Computed values

Within rev-vdW-DF2, rhombohedral Br2CaSb2 [No. 166] is found to have a cell volume per atom of 34.3 Å^3/atom.

Within HSE06, AgGaSeS [Pmm2] is found to have a cell volume per atom of 23.3 Å^3/atom.